{"compound": "PbSi₂Sr₂", "space_group": "Cmmm, orthorhombic", "method": "DFT-r2SCAN", "net moment [μB per atom]": 0.00}
{"compound": "α-Br₂Se₂", "method": "r²SCAN+rVV10", "net moment [μB per atom]": 0.00}